First-principles data

According to r2SCAN+U, MgCo₂MnO₆ (R3, rhombohedral) has a net magnetic moment of 0.3 μB per atom. At the r2SCANh level, Zn₁₀GeSi₈As₁₆Te₄ (I4̄, tetragonal) shows a volume of 23 Å³ per atom.